Formula & Space group & Case & Theory & Remark & Substitution energy E$_{sub}$ [eV] \\
\hline
Cd1 Mg6 O8 Zn1 & Cmmm & Cu replacing Mg (CuMg) (site 2 of 2), 1 of 12 replaced & r²SCAN & - & 4.83 \\
Na5BrI4 & I4/mmm & Te substituting for I (site 2 of 2), 1 in 12 & r²SCAN & - & 2.57 \\
Cu2 O4 Y1 & I4$_1$/a & Gd replacing Y (GdY), 1 of 4 replaced & PBEsol & - & 0.26 \\
Al2 Ba2 Ca1 P4 & P$\bar{1}$ & Lu replacing Ca (LuCa), 1 of 4 replaced & N12 & - & -0.62 \\
C15 TaCr$_2$ & - & Nb replacing Cr (NbCr), 1 of 16 replaced & r2SCAN-L & doubtful: it includes the strain energy of another functional's geometry & 0.66 \\
In3 S1 Se2 & C2/m & P replacing S (PS), 1 of 6 replaced & r2SCAN+D3(BJ) & doubtful: the cells may differ in a second way, such as a distortion that only some of them made, so their differences needn't come from the stated change & 2.26 \\
Au1 Nb7 & P4/mmm & Ta replacing Nb (TaNb) (site 3 of 3), 1 of 28 replaced & PBEsol & - & 0.00 \\
As1 In4 P2 Sb1 & Pmm2 & Bi replacing P (BiP) (site 3 of 3), 1 of 8 replaced & r2SCAN+D3(BJ)-ATM & - & 0.71 \\
NpSb & Fm-3m & Sn substituting for Sb, 1 in 16 & r²SCAN & doubtful: it includes the strain energy of another functional's geometry & 1.38 \\
B2 Rh3 Tb1 & P6/mmm & Cl replacing B (ClB), 1 of 12 replaced & PET-OMat-S (machine-learned potential) & - & 1.90 \\
NiAs-type MgTe & - & Sr replacing Mg (SrMg), 1 of 24 replaced & LAK & doubtful: it includes the strain energy of another functional's geometry & -1.45 \\
Ni2 Pt1 Zr2 & P4/mbm & Pd replacing Pt (PdPt), 1 of 6 replaced & BEEF-vdW & - & 0.67 \\
As5 Ga2 In6 Sb3 & Cm & P replacing Sb (PSb) (site 2 of 3), 1 of 6 replaced & HSE06 & - & 0.00 \\
Bi3 S2 Sb3 Te7 & P1 & Se replacing Te (SeTe) (site 1 of 7), 1 of 14 replaced & HSE06+D3(BJ) & doubtful: it includes the strain energy of another functional's geometry & -0.31 \\
Al4 N1 P3 & Amm2 & Zn replacing Al (ZnAl) (next to 4 P), 1 of 24 replaced & BLYP & doubtful: it includes the strain energy of another functional's geometry & 1.99 \\
La1 Pd1 Zn1 & P31m & Hf replacing La (HfLa), 1 of 9 replaced & MACE-MPA-0 (machine-learned potential) & - & 0.91 \\
stannite Cu2HgSnSe4 & I-42m & Au substituting for Cu, 1 in 8 & PET-OMat-S (machine-learned potential) & - & 0.56 \\
Ca2 N2 Zn1 & I4/mmm & Ga replacing Zn (GaZn), 1 of 5 replaced & MACE-MPA-0 (machine-learned potential) & - & -0.01 \\
Cd2 Mg2 S3 Te1 & R3m & Bi replacing Te (BiTe), 1 of 4 replaced & r2SCAN+D3(BJ) & doubtful: it includes the strain energy of another functional's geometry & 2.56 \\
Ca4InSb & P4/mmm & P substituting for Sb, 1 in 4 & PET-MAD-S 1.6 (machine-learned potential) & - & 0.15 \\
Cr8 Nb3 W1 & P3m1 & Zr replacing Nb (ZrNb) (next to 12 Cr, 3 Nb and 1 W), 1 of 9 replaced & PET-OMAD-S (machine-learned potential) & - & 0.04 \\
Al1 B1 N1 P1 & Pmc2$_1$ & C replacing N (CN), 1 of 8 replaced & HSE06 & doubtful: it includes the strain energy of another functional's geometry & 2.89 \\
Al2 Pt4 Sc1 Y1 & P$\bar{6}$m2 & Sn replacing Al (SnAl), 1 of 8 replaced & r2SCAN+rVV10 & - & 0.88 \\
In2 S3 Sb2 Te3 & R3m & Br replacing S (BrS) (site 3 of 3), 1 of 12 replaced & r2SCAN+D3(BJ) & - & 0.07 \\
Ta3Sn & Pm-3n & Be substituting for Sn, 1 in 8 & SCAN+rVV10 & - & 1.33 \\
Ag2 H1 O4 P1 & P3$_1$12 & Hg replacing Ag (HgAg) (5-fold site), 1 of 6 replaced & r2SCAN+rVV10 & - & 0.59 \\
L12 Fe$_3$Pt & - & Si replacing Pt (SiPt), 1 of 8 replaced & PET-OMat-S (machine-learned potential) & - & -0.38 \\
AlB2-type ScB$_2$ & P6/mmm & Pb replacing Sc (PbSc), 1 of 8 replaced & r²SCAN & - & 6.25 \\
S6 Ta3 Te2 W1 & P1 & Se replacing S (SeS) (next to 2 Ta and 1 W), 1 of 24 replaced & PET-MAD-S 1.6 (machine-learned potential) & doubtful: it includes the strain energy of another functional's geometry & 0.42 \\
La3Cu4Al4 & I-42m & Co substituting for Cu, 1 in 12 & PET-OMat-S (machine-learned potential) & - & 0.08 \\
Ga2 Se2 Te1 & I4$_1$md & Bi replacing Ga (BiGa), 1 of 16 replaced & HSE06 & - & 1.76 \\
As3 Ga3 Sc10 & P$\bar{6}$2m & Zn replacing Ga (ZnGa), 1 of 6 replaced & r²SCAN & - & 1.12 \\